{"formula": "Co8Si", "sg": "I4/mmm", "xc": "DFT-r2SCAN", "lattice constant a [Å]": 7.450, "lattice constant c [Å]": 3.521, "density [g/cm³]": 8.490, "mean distance to the nearest neighbour [Å]": 2.460, "shortest distance between two atoms [Å]": 2.442}
{"formula": "triclinic potassium tin oxide (K4SnO4)", "sg": "No. 2", "case": "sodium on the potassium site (NaK) (site 4 of 4), 1/16 substitution", "xc": "DFT-r2SCAN", "lattice constant a [Å]": 6.486, "lattice constant b [Å]": 6.434, "lattice constant c [Å]": 9.712, "mean distance from the doped site to its 5 nearest neighbours [Å]": 2.602, "change in volume per atom [%]": -1.615}
{"formula": "orthorhombic iron vanadium oxide (FeVO4)", "sg": "No. 74", "case": "chlorine on the oxygen site (Cl_O) (next to 1 V), 1/16 substitution", "xc": "DFT-r2SCAN", "lattice constant a [Å]": 6.040, "lattice constant b [Å]": 6.127, "lattice constant c [Å]": 7.011, "mean distance from the doped site to its nearest neighbour [Å]": 2.314, "change in volume per atom [%]": 4.769}
{"formula": "Hf5TaC2", "sg": "P3m1", "case": "N substituting for C (next to 3 Hf and 3 Ta), 12.5% N", "xc": "DFT-r2SCAN", "lattice constant a [Å]": 3.201, "lattice constant c [Å]": 15.57, "mean distance from the doped site to its 6 nearest neighbours [Å]": 2.246, "change in volume per atom [%]": -0.259}
{"formula": "monoclinic scandium indium gallium nitride (Sc3In3Ga2N8)", "sg": "No. 12", "case": "sulfur on the nitrogen site (SN) (site 5 of 5), 1/24 substitution", "xc": "DFT-r2SCAN", "lattice constant a [Å]": 10.12, "lattice constant b [Å]": 4.589, "lattice constant c [Å]": 9.062, "mean distance from the doped site to its 6 nearest neighbours [Å]": 2.476, "change in volume per atom [%]": 3.090}
{"formula": "orthorhombic TaNb3Ir5 intermetallic", "sg": "No. 44", "xc": "DFT-r2SCAN", "remark": "doubtful: the cells may differ in a second way, such as a distortion that only some of them made, so their differences needn't come from the stated change", "lattice constant a [Å]": 3.922, "lattice constant b [Å]": 8.687, "lattice constant c [Å]": 8.372}
{"formula": "orthorhombic CuHgSeBr", "sg": "No. 51", "case": "cadmium on the mercury site (CdHg) (site 2 of 2), 1/8 substitution", "xc": "DFT-r2SCAN", "lattice constant a [Å]": 10.06, "lattice constant b [Å]": 4.281, "lattice constant c [Å]": 9.702, "mean distance from the doped site to its 2 nearest neighbours [Å]": 2.597, "change in volume per atom [%]": -0.186}
{"formula": "orthorhombic hafnium palladium silicide (Hf2PdSi2)", "sg": "No. 71", "case": "arsenic on the silicon site (AsSi), 1/16 substitution", "xc": "DFT-r2SCAN", "lattice constant a [Å]": 3.801, "lattice constant b [Å]": 5.392, "lattice constant c [Å]": 8.068, "mean distance from the doped site to its 3 nearest neighbours [Å]": 2.482, "change in volume per atom [%]": 0.354}